Relaxed structures from a DFT study of WF6 adsorbed on Si-terminated tetragonal WSi2(112) precovered with 14.5 Si per nm²

They can include metastable forms and reference structures, such as a clean host or a free molecule. Learned potentials proposed many of the starting structures, and made any amorphous part.

A slab (F6Si78W25, net moment 0.3 μB), relaxed in rev-vdW-DF2 with the first 48 atoms held:
109
Lattice="12.8777 0 0 -3.2607 9.6582 0 0 0 30" pbc="T T F"
Si 3.079 3.092 6
Si 9.518 3.092 6
Si -0.154 6.311 6
Si 6.285 6.311 6
Si 3.051 9.531 6
Si 9.49 9.531 6
Si 5.51 2.3 6.67
Si 11.949 2.3 6.67
Si 2.276 5.519 6.67
Si 8.715 5.519 6.67
Si -0.957 8.739 6.67
Si 5.482 8.739 6.67
W 1.479 1.485 7.321
W 7.918 1.485 7.321
W 4.685 4.705 7.321
W 11.124 4.705 7.321
W 1.451 7.924 7.321
W 7.89 7.924 7.321
Si 3.887 0.671 7.973
Si 10.326 0.671 7.973
Si 0.654 3.89 7.973
Si 7.093 3.89 7.973
Si 3.86 7.109 7.973
Si 10.299 7.109 7.973
Si 3.085 3.098 8.643
Si 9.524 3.098 8.643
Si -0.148 6.317 8.643
Si 6.29 6.317 8.643
Si 3.057 9.537 8.643
Si 9.496 9.537 8.643
W 5.493 2.283 9.294
W 11.932 2.283 9.294
W 2.26 5.503 9.294
W 8.699 5.503 9.294
W -0.973 8.722 9.294
W 5.465 8.722 9.294
Si 1.462 1.468 9.946
Si 7.901 1.468 9.946
Si 4.668 4.688 9.946
Si 11.107 4.688 9.946
Si 1.435 7.907 9.946
Si 7.874 7.907 9.946
Si 3.893 0.676 10.616
Si 10.332 0.676 10.616
Si 0.66 3.896 10.616
Si 7.099 3.896 10.616
Si 3.866 7.115 10.616
Si 10.304 7.115 10.616
W 3.085 3.093 11.334
W 9.518 3.091 11.27
W -0.17 6.319 11.286
W 6.29 6.316 11.324
W 3.049 9.518 11.282
W 9.492 9.533 11.254
Si 5.503 2.265 11.881
Si 11.922 2.289 11.912
Si 2.258 5.498 11.935
Si 8.71 5.512 11.897
Si -1.01 8.723 11.918
Si 5.471 8.718 11.907
Si 1.453 1.464 12.625
Si 4.666 4.694 12.646
Si 7.942 8.004 12.553
Si 7.929 1.461 12.661
Si 11.098 4.701 12.666
Si 1.421 7.936 12.669
W 3.906 0.691 13.232
W 10.353 0.696 13.244
W 0.64 3.919 13.234
W 7.12 3.867 13.173
W 3.843 7.129 13.271
W 10.29 7.121 13.323
Si -0.244 6.33 13.84
Si 9.536 3.122 13.858
Si 6.288 6.207 13.914
Si 3.029 9.54 13.883
Si 2.957 2.98 13.979
Si -0.493 1.838 14.417
Si 5.445 2.485 14.464
Si 8.652 5.481 14.491
Si -1.214 9.049 14.515
Si 5.392 9.014 14.48
Si 1.976 5.926 14.558
Si 8.629 8.637 14.865
Si -0.615 4.061 15.619
Si 4.686 6.094 15.674
Si 4.6 0.393 15.788
Si 9.556 1.471 15.791
Si 7.658 3.217 15.773
Si 10.733 5.985 15.806
Si 3.282 8.069 16.04
Si 3.872 3.869 16.059
Si 7.062 7.162 16.093
Si 0.132 0.537 16.312
Si 1.59 4.536 16.556
Si -0.661 7.561 16.809
Si 2.378 0.158 16.915
Si 5.562 2.355 16.924
Si 8.54 5.331 16.905
Si 5.432 8.947 16.877
Si 11.499 2.255 17.038
Si 1.543 6.792 17.073
F 2.568 2.475 18.953
F 0.44 3.913 19.454
F 0.454 1.329 19.985
W 1.518 2.779 20.496
F 2.607 4.229 20.92
F 2.623 1.642 21.471
F 0.444 3.09 21.98

A slab (F6Si78W25), relaxed in rev-vdW-DF2 with the first 48 atoms held:
109
Lattice="12.8777 0 0 -3.2607 9.6582 0 0 0 30" pbc="T T F"
Si 3.079 3.092 6
Si 9.518 3.092 6
Si -0.154 6.311 6
Si 6.285 6.311 6
Si 3.051 9.531 6
Si 9.49 9.531 6
Si 5.51 2.3 6.67
Si 11.949 2.3 6.67
Si 2.276 5.519 6.67
Si 8.715 5.519 6.67
Si -0.957 8.739 6.67
Si 5.482 8.739 6.67
W 1.479 1.485 7.321
W 7.918 1.485 7.321
W 4.685 4.705 7.321
W 11.124 4.705 7.321
W 1.451 7.924 7.321
W 7.89 7.924 7.321
Si 3.887 0.671 7.973
Si 10.326 0.671 7.973
Si 0.654 3.89 7.973
Si 7.093 3.89 7.973
Si 3.86 7.109 7.973
Si 10.299 7.109 7.973
Si 3.085 3.098 8.643
Si 9.524 3.098 8.643
Si -0.148 6.317 8.643
Si 6.29 6.317 8.643
Si 3.057 9.537 8.643
Si 9.496 9.537 8.643
W 5.493 2.283 9.294
W 11.932 2.283 9.294
W 2.26 5.503 9.294
W 8.699 5.503 9.294
W -0.973 8.722 9.294
W 5.465 8.722 9.294
Si 1.462 1.468 9.946
Si 7.901 1.468 9.946
Si 4.668 4.688 9.946
Si 11.107 4.688 9.946
Si 1.435 7.907 9.946
Si 7.874 7.907 9.946
Si 3.893 0.676 10.616
Si 10.332 0.676 10.616
Si 0.66 3.896 10.616
Si 7.099 3.896 10.616
Si 3.866 7.115 10.616
Si 10.304 7.115 10.616
W 9.487 9.531 11.234
W 3.085 3.093 11.331
W 9.516 3.084 11.258
W -0.157 6.323 11.272
W 6.282 6.318 11.333
W 3.045 9.515 11.304
Si 5.512 2.259 11.898
Si 11.926 2.279 11.915
Si 2.258 5.501 11.918
Si 8.716 5.508 11.892
Si -1.03 8.749 11.933
Si 5.47 8.714 11.921
Si 1.438 1.462 12.599
Si 4.696 4.713 12.629
Si 11.101 4.678 12.648
Si 7.955 7.995 12.568
Si 7.926 1.459 12.687
Si 1.422 7.932 12.679
W 10.365 0.702 13.231
W 0.649 3.911 13.198
W 7.142 3.874 13.19
W 10.323 7.097 13.245
W 3.871 0.71 13.251
W 3.836 7.119 13.317
Si -0.206 6.25 13.81
Si 9.562 3.116 13.852
Si 6.339 6.23 13.946
Si 3.014 9.518 13.937
Si 2.976 3.077 13.979
Si -0.497 1.834 14.467
Si 5.439 2.575 14.489
Si 8.749 5.497 14.487
Si -0.82 8.56 14.529
Si 5.39 9.054 14.488
Si 2.063 5.717 14.577
Si 8.838 8.755 14.774
Si 2.682 1.243 15.592
Si -0.476 4.116 15.652
Si 4.787 6.008 15.717
Si 9.667 1.468 15.804
Si 7.775 3.299 15.801
Si -2.034 6.093 15.84
Si 4.935 0.457 15.979
Si 7.202 7.253 16.041
Si 3.446 7.923 16.066
Si 3.81 3.848 16.178
Si 0.476 0.527 16.314
Si 1.593 4.718 16.814
Si 1.335 7.007 16.765
Si 8.651 5.406 16.911
Si -0.856 8.043 16.884
Si 5.535 8.955 16.887
Si 11.706 2.212 16.983
Si 5.693 2.516 16.962
F 5.573 5.499 18.701
F 3.553 7.061 19.322
F 3.403 4.47 19.742
W 4.588 5.817 20.275
F 5.78 7.172 20.727
F 5.63 4.564 21.17
F 3.58 6.132 21.803

A slab (F6Si78W25), relaxed in rev-vdW-DF2 with the first 48 atoms held:
109
Lattice="12.8777 0 0 -3.2607 9.6582 0 0 0 30" pbc="T T F"
Si 3.079 3.092 6
Si 9.518 3.092 6
Si -0.154 6.311 6
Si 6.285 6.311 6
Si 3.051 9.531 6
Si 9.49 9.531 6
Si 5.51 2.3 6.67
Si 11.949 2.3 6.67
Si 2.276 5.519 6.67
Si 8.715 5.519 6.67
Si -0.957 8.739 6.67
Si 5.482 8.739 6.67
W 1.479 1.485 7.321
W 7.918 1.485 7.321
W 4.685 4.705 7.321
W 11.124 4.705 7.321
W 1.451 7.924 7.321
W 7.89 7.924 7.321
Si 3.887 0.671 7.973
Si 10.326 0.671 7.973
Si 0.654 3.89 7.973
Si 7.093 3.89 7.973
Si 3.86 7.109 7.973
Si 10.299 7.109 7.973
Si 3.085 3.098 8.643
Si 9.524 3.098 8.643
Si -0.148 6.317 8.643
Si 6.29 6.317 8.643
Si 3.057 9.537 8.643
Si 9.496 9.537 8.643
W 5.493 2.283 9.294
W 11.932 2.283 9.294
W 2.26 5.503 9.294
W 8.699 5.503 9.294
W -0.973 8.722 9.294
W 5.465 8.722 9.294
Si 1.462 1.468 9.946
Si 7.901 1.468 9.946
Si 4.668 4.688 9.946
Si 11.107 4.688 9.946
Si 1.435 7.907 9.946
Si 7.874 7.907 9.946
Si 3.893 0.676 10.616
Si 10.332 0.676 10.616
Si 0.66 3.896 10.616
Si 7.099 3.896 10.616
Si 3.866 7.115 10.616
Si 10.304 7.115 10.616
W 3.085 3.093 11.334
W 9.518 3.091 11.27
W -0.17 6.319 11.286
W 6.29 6.316 11.324
W 3.049 9.518 11.282
W 9.492 9.533 11.253
Si 5.503 2.265 11.881
Si 11.922 2.289 11.911
Si 2.257 5.498 11.934
Si 8.71 5.512 11.898
Si -1.01 8.723 11.919
Si 5.471 8.717 11.906
Si 1.452 1.466 12.624
Si 4.666 4.694 12.646
Si 7.942 8.003 12.55
Si 7.93 1.461 12.661
Si 11.098 4.7 12.666
Si 1.421 7.936 12.67
W 3.905 0.693 13.23
W 10.354 0.696 13.242
W 0.64 3.918 13.234
W 7.12 3.867 13.175
W 3.844 7.128 13.271
W 10.29 7.122 13.323
Si -0.243 6.33 13.842
Si 9.536 3.122 13.858
Si 6.288 6.207 13.914
Si 3.03 9.539 13.883
Si 2.957 2.982 13.98
Si -0.498 1.843 14.419
Si 5.446 2.48 14.464
Si 8.654 5.48 14.492
Si 5.396 9.011 14.479
Si -1.226 9.071 14.518
Si 1.977 5.921 14.56
Si 8.622 8.632 14.861
Si -0.606 4.065 15.626
Si 4.687 6.091 15.675
Si 4.599 0.382 15.781
Si 9.558 1.471 15.791
Si 7.66 3.22 15.777
Si 10.736 5.988 15.804
Si 3.289 8.069 16.033
Si 3.87 3.865 16.061
Si 7.061 7.159 16.094
Si 0.138 0.525 16.3
Si 1.593 4.545 16.572
Si -0.667 7.558 16.816
Si 2.379 0.159 16.936
Si 5.564 2.345 16.92
Si 8.547 5.334 16.907
Si 5.434 8.948 16.876
Si 11.509 2.246 17.031
Si 1.544 6.802 17.061
F -1.062 5.364 18.898
F 0.91 3.703 19.414
F 0.978 6.169 20.332
F 11.43 3.34 20.544
W -0.232 4.75 20.483
F -1.376 5.815 21.49
F 0.621 4.138 22.016

A slab (F6Si78W25), relaxed in rev-vdW-DF2 with the first 48 atoms held:
109
Lattice="12.8777 0 0 -3.2607 9.6582 0 0 0 30" pbc="T T F"
Si 3.079 3.092 6
Si 9.518 3.092 6
Si -0.154 6.311 6
Si 6.285 6.311 6
Si 3.051 9.531 6
Si 9.49 9.531 6
Si 5.51 2.3 6.67
Si 11.949 2.3 6.67
Si 2.276 5.519 6.67
Si 8.715 5.519 6.67
Si -0.957 8.739 6.67
Si 5.482 8.739 6.67
W 1.479 1.485 7.321
W 7.918 1.485 7.321
W 4.685 4.705 7.321
W 11.124 4.705 7.321
W 1.451 7.924 7.321
W 7.89 7.924 7.321
Si 3.887 0.671 7.973
Si 10.326 0.671 7.973
Si 0.654 3.89 7.973
Si 7.093 3.89 7.973
Si 3.86 7.109 7.973
Si 10.299 7.109 7.973
Si 3.085 3.098 8.643
Si 9.524 3.098 8.643
Si -0.148 6.317 8.643
Si 6.29 6.317 8.643
Si 3.057 9.537 8.643
Si 9.496 9.537 8.643
W 5.493 2.283 9.294
W 11.932 2.283 9.294
W 2.26 5.503 9.294
W 8.699 5.503 9.294
W -0.973 8.722 9.294
W 5.465 8.722 9.294
Si 1.462 1.468 9.946
Si 7.901 1.468 9.946
Si 4.668 4.688 9.946
Si 11.107 4.688 9.946
Si 1.435 7.907 9.946
Si 7.874 7.907 9.946
Si 3.893 0.676 10.616
Si 10.332 0.676 10.616
Si 0.66 3.896 10.616
Si 7.099 3.896 10.616
Si 3.866 7.115 10.616
Si 10.304 7.115 10.616
W 9.487 9.532 11.234
W 3.085 3.093 11.332
W 9.516 3.085 11.258
W -0.157 6.323 11.272
W 6.282 6.318 11.333
W 3.045 9.515 11.304
Si 5.512 2.259 11.899
Si 11.926 2.279 11.915
Si 2.258 5.502 11.918
Si 8.715 5.508 11.892
Si -1.03 8.749 11.933
Si 5.47 8.714 11.921
Si 1.438 1.463 12.598
Si 4.696 4.713 12.629
Si 11.102 4.678 12.648
Si 7.955 7.995 12.568
Si 7.926 1.459 12.687
Si 1.423 7.932 12.679
W 10.365 0.702 13.23
W 0.649 3.911 13.198
W 7.142 3.874 13.19
W 10.323 7.097 13.245
W 3.871 0.71 13.251
W 3.836 7.118 13.316
Si -0.206 6.25 13.81
Si 9.562 3.117 13.852
Si 6.339 6.23 13.946
Si 3.014 9.518 13.937
Si 2.976 3.077 13.98
Si -0.499 1.835 14.467
Si 5.44 2.575 14.49
Si 8.75 5.497 14.488
Si -0.821 8.56 14.529
Si 5.39 9.053 14.487
Si 2.063 5.716 14.577
Si 8.838 8.755 14.774
Si 2.682 1.243 15.593
Si -0.473 4.117 15.654
Si 4.782 6.01 15.713
Si 9.669 1.468 15.804
Si 7.776 3.298 15.8
Si -2.033 6.092 15.84
Si 4.934 0.457 15.98
Si 7.206 7.253 16.039
Si 3.447 7.928 16.069
Si 3.811 3.848 16.178
Si 0.477 0.527 16.313
Si 1.595 4.719 16.816
Si 1.337 7.008 16.765
Si 8.652 5.404 16.912
Si -0.854 8.043 16.885
Si 5.539 8.956 16.886
Si 11.707 2.212 16.982
Si 5.695 2.516 16.963
F 5.549 5.52 18.677
F 3.562 7.108 19.338
F 3.39 4.52 19.767
W 4.602 5.855 20.271
F 5.822 7.195 20.692
F 5.647 4.59 21.147
F 3.634 6.185 21.821

A slab (F6Si78W25), relaxed in rev-vdW-DF2 with the first 48 atoms held:
109
Lattice="12.8777 0 0 -3.2607 9.6582 0 0 0 30" pbc="T T F"
Si 3.079 3.092 6
Si 9.518 3.092 6
Si -0.154 6.311 6
Si 6.285 6.311 6
Si 3.051 9.531 6
Si 9.49 9.531 6
Si 5.51 2.3 6.67
Si 11.949 2.3 6.67
Si 2.276 5.519 6.67
Si 8.715 5.519 6.67
Si -0.957 8.739 6.67
Si 5.482 8.739 6.67
W 1.479 1.485 7.321
W 7.918 1.485 7.321
W 4.685 4.705 7.321
W 11.124 4.705 7.321
W 1.451 7.924 7.321
W 7.89 7.924 7.321
Si 3.887 0.671 7.973
Si 10.326 0.671 7.973
Si 0.654 3.89 7.973
Si 7.093 3.89 7.973
Si 3.86 7.109 7.973
Si 10.299 7.109 7.973
Si 3.085 3.098 8.643
Si 9.524 3.098 8.643
Si -0.148 6.317 8.643
Si 6.29 6.317 8.643
Si 3.057 9.537 8.643
Si 9.496 9.537 8.643
W 5.493 2.283 9.294
W 11.932 2.283 9.294
W 2.26 5.503 9.294
W 8.699 5.503 9.294
W -0.973 8.722 9.294
W 5.465 8.722 9.294
Si 1.462 1.468 9.946
Si 7.901 1.468 9.946
Si 4.668 4.688 9.946
Si 11.107 4.688 9.946
Si 1.435 7.907 9.946
Si 7.874 7.907 9.946
Si 3.893 0.676 10.616
Si 10.332 0.676 10.616
Si 0.66 3.896 10.616
Si 7.099 3.896 10.616
Si 3.866 7.115 10.616
Si 10.304 7.115 10.616
W 3.084 3.093 11.332
W 9.519 3.091 11.27
W -0.17 6.32 11.287
W 6.29 6.316 11.326
W 3.05 9.517 11.282
W 9.492 9.533 11.254
Si 5.503 2.265 11.879
Si 11.92 2.29 11.909
Si 2.257 5.498 11.934
Si 8.709 5.513 11.898
Si -1.01 8.723 11.918
Si 5.471 8.717 11.909
Si 1.455 1.466 12.622
Si 4.666 4.694 12.647
Si 7.942 8.004 12.555
Si 7.93 1.46 12.661
Si 11.097 4.703 12.666
Si 1.421 7.936 12.668
W 3.908 0.693 13.225
W 10.353 0.696 13.245
W 0.639 3.92 13.233
W 7.12 3.866 13.172
W 3.841 7.127 13.272
W 10.289 7.123 13.326
Si -0.246 6.332 13.843
Si 9.536 3.119 13.859
Si 6.287 6.206 13.918
Si 3.029 9.538 13.883
Si 2.958 2.98 13.978
Si -0.489 1.841 14.406
Si 5.446 2.482 14.461
Si 8.652 5.476 14.492
Si 5.39 9.014 14.483
Si -1.225 9.075 14.512
Si 1.973 5.919 14.56
Si 8.617 8.629 14.87
Si -0.621 4.062 15.616
Si 4.683 6.093 15.676
Si 4.592 0.384 15.778
Si 9.561 1.469 15.797
Si 7.66 3.214 15.774
Si 10.726 5.987 15.811
Si 3.28 8.07 16.04
Si 3.868 3.865 16.057
Si 7.059 7.154 16.104
Si 0.131 0.533 16.294
Si 1.582 4.542 16.564
Si -0.679 7.568 16.818
Si 2.374 0.166 16.921
Si 5.56 2.346 16.917
Si 8.537 5.322 16.905
Si 5.432 8.944 16.881
Si 11.509 2.252 17.044
Si 1.528 6.803 17.07
F 8.808 8.381 18.56
F -2.025 7.001 19.473
F -2.229 9.575 19.991
W 9.543 8.092 20.274
F 8.44 6.603 20.469
F 8.233 9.185 21.014
F -2.572 7.806 21.944
